Calculated properties

IrO2 in P4_2/mnm, Ti interstitial defect / RPBE on r2SCAN geometries (remark: not checked against measurements) / heat of solution of Ti from bulk titanium: -1.50 eV
Mo3Al in Pm-3n, vanadium substituting for Al, rich limits set by the pure elements or spontaneous vacancies, ignoring other compounds / DFT (r2SCAN) (remark: not checked against measurements) / V impurity formation energy in the Mo-rich limit, referenced to bulk V: 0.19 eV / V impurity formation energy in the Al-rich limit, referenced to bulk V: 1.22 eV
WSi2 in I4/mmm, nitrogen trapped by the tungsten vacancy, N next to 4 Si, including the vacancy's formation, N taken from NH3 with release of H2, removed W referred to the pure element / RPBE on rescaled r2SCAN geometries (remark: not checked against measurements; vacancy energies converge slowly with the cell's size in this crystal) / E_sol (no ZPE): 4.70 eV / E_sol incl. r2SCAN ZPE: 4.30 eV
Mo3Si in Pm-3n, carbon trapped by the molybdenum vacancy, C next to 1 Si and 5 Mo, including the vacancy's formation, C taken from diamond, removed Mo referred to the pure element / r2SCAN+rVV10 on rescaled r2SCAN geometries (remark: not checked against measurements) / E_sol (no ZPE): 3.62 eV
Ti2AlC in P6_3/mmc, Ir interstitial defect / PBEsol on r2SCAN geometries (remark: not checked against measurements) / heat of solution of Ir from bulk iridium: -0.17 eV
single interstitial K atom in a-Cu50Zr50, relaxed from the largest voids, mean over sites / RPBE on r2SCAN geometries (remark: not checked against measurements; a learned potential made the glass) / insertion energy relative to bulk K: 3.77 eV / dissolution energy at the saddle point of the lowest-barrier hop, relative to bulk K: 4.60 eV
TaN in P-6m2, Ir substituting for Ta, rich limits set by the pure elements or spontaneous vacancies, ignoring other compounds / RPBE on r2SCAN geometries (remark: not checked against measurements; may not be converged with the cell's size) / Ir impurity formation energy in the Ta-rich limit, referenced to bulk Ir: 4.64 eV / Ir impurity formation energy in the N-rich limit, referenced to bulk Ir: 2.75 eV
single interstitial Ni atom in a-SrTiO3, charge 0, mean over cells' lowest sites / r2SCAN+rVV10 on r2SCAN geometries (remark: not checked against measurements; a learned potential made the glass) / insertion energy relative to bulk Ni: 1.52 eV / incorporation energy relative to an isolated Ni atom: -3.33 eV
an extra Ag atom in amorphous HfO2, charge +1, Fermi level at mid-gap, mean over cells' lowest sites / DD-PBE0 on r2SCAN geometries (remark: not checked against measurements; a learned potential made the glass; the glass settled further in some cells) / incorporation energy relative to an isolated Ag atom: -1.13 eV
single interstitial Ga atom in a-Zr41Si11N48, relaxed from the largest voids, mean over sites / DFT (r2SCAN) (remark: not checked against measurements; a learned potential made the glass; the glass settled further at some sites) / insertion energy relative to bulk Ga: 0.63 eV
TiAlN2 in I4_1/amd, phosphorus trapped by the aluminum vacancy, P next to 3 N, one Ti atom moved from its own site to a site of Al, including the vacancy's formation, P taken from PH3 with release of H2, removed Al referred to the pure element / DFT (r2SCAN) (remark: not checked against measurements) / E_sol (no ZPE): 5.00 eV / E_sol (with ZPE): 4.83 eV
an extra Y atom in phosphosilicate glass with one P to eight Si, charge +2, Fermi level at mid-gap, mean over cells' lowest sites / PBEsol on r2SCAN geometries (remark: not checked against measurements; the glass is a bond-switching model; charge or spin leaves the guest in some cells; an electronic state is unsure) / insertion energy relative to bulk Y: -0.77 eV / incorporation energy relative to an isolated Y atom: -5.39 eV
one Pt interstitial in carbon-doped oxide (SiCOH) with one in four bridges being CH2, charge +1, Fermi level at mid-gap, mean over cells' lowest sites / DD-PBE0 on r2SCAN geometries (remark: not checked against measurements; the glass is a bond-switching model) / incorporation energy relative to an isolated Pt atom: -0.59 eV
Ta2AlC in P6_3/mmc, boron trapped by the tantalum vacancy, B next to 2 Al and 4 Ta, one Al atom moved from its own site to a site of Ta, including the vacancy's formation, B taken from B2H6 with release of H2, removed Ta referred to the pure element / PBEsol on rescaled r2SCAN geometries (remark: not checked against measurements; a site further from the vacancy may bind it more) / E_sol (no ZPE): 4.31 eV / E_sol incl. r2SCAN ZPE: 3.93 eV
Zr in P63/mmc, Bi on Zr's site / RPBE on r2SCAN geometries (remark: not checked against measurements) / heat of solution of Bi from bulk bismuth: -0.50 eV
Os in P63/mmc, F trapped at a vacancy, F next to 3 Os, including the vacancy's formation, F taken from F2 gas / RPBE on rescaled r2SCAN geometries (remark: not checked against measurements) / E_sol (no ZPE): 3.29 eV / E_sol incl. r2SCAN ZPE: 3.32 eV